Simulation summary

compound & system & method & remark & result \\
\hline
amorphous SiO2 with 4.1 OH/nm² & bis(ethylcyclopentadienyl)ruthenium adsorbed on a full inhibitor layer of (dimethylamino)dimethyl(3,3,3-trifluoropropyl)silane (bound by SiMe2(C2H4CF3)(NMe2) + H* → SiC5H10F3* + C2H7N; 2.1 per nm²), less one molecule per cell,, supercell area 1.45 nm², p_gas = 10 Pa & transition-state theory on optB88-vdW//r2SCAN+rVV10 & not checked against measurements; one patch of a glass that a learned potential made; the slab has a lower form; with estimated vibrations & log10 of the equilibrium fractional coverage by the intact molecule, ignoring reactions (250 °C) -1.1 \\
clean copper (111) surface & Si(NCO)4 adsorbed, supercell area 0.88 nm², p_gas = 10 Pa & transition-state theory on optB88-vdW//r2SCAN+rVV10 & not checked against measurements & log10 of the equilibrium fractional coverage by the intact molecule, ignoring reactions (250 °C) -7.0 \\
(0001) face of ruthenium with atomic oxygen adsorbed in one of every four hcp hollows (2×2 periodicity) & (cyclopentadienyl)tris(dimethylamido)hafnium adsorbed, supercell area 1.01 nm², p_gas = 10 Pa & transition-state theory on optB88-vdW//r2SCAN+rVV10 & not checked against measurements; crowded by its periodic images; the adsorbed molecule has a nearly broken bond & log10 of the equilibrium fractional coverage by the intact molecule, ignoring reactions (250 °C) -0.4 \\
bare TiN(100) surface & MoCl5 adsorbed on a full inhibitor layer of benzoic acid (bound by PhCOOH → C7H5O2* + ½ H2; 5.6 per nm²), supercell area 1.78 nm², p_gas = 10 Pa & transition-state theory on r2SCAN+rVV10 & not checked against measurements; each molecule is taken to wait as the bound ion; the adsorbed precursor is ionized, so this holds only at about one per cell; with estimated vibrations & log10 of the equilibrium fractional coverage by the intact molecule, ignoring reactions (400 °C) 0.0 \\
amorphous HfO2 with 6.7 OH/nm² & (cyclopentadienyl)tris(dimethylamido)hafnium adsorbed on a full inhibitor layer of 1,2,4-triazole (bound by triazole + OH* → C2H2N3* + H2O; 4.2 per nm²), less one molecule per cell,, supercell area 1.19 nm², p_gas = 10 Pa & transition-state theory on optB88-vdW//r2SCAN+rVV10 & not checked against measurements; one patch of a glass that a learned potential made; with estimated vibrations & log10 of the equilibrium fractional coverage by the intact molecule, ignoring reactions (250 °C) -4.4 \\
clean tungsten (110) surface & HfCl4 adsorbed on a full inhibitor layer of imidazole (bound by imidazole → C3H3N2* + ½ H2; 6.1 per nm²), less one molecule per cell,, supercell area 1.48 nm², p_gas = 10 Pa & transition-state theory on r2SCAN+rVV10 & not checked against measurements; the inhibitors move aside, over an unknown barrier; with estimated vibrations & log10 of the equilibrium fractional coverage by the intact molecule, ignoring reactions (250 °C) -0.8 \\